Simulation summary

Formula	Symmetry	Functional	Calculated smallest direct gap [eV]	Calculated E_gap with SO coupling [eV]	Calculated direct gap Eg,dir with spin-orbit coupling included [eV]
KAg2SbSe4	I-42m, #121	DFT-HSE06	1.20	0.65	1.21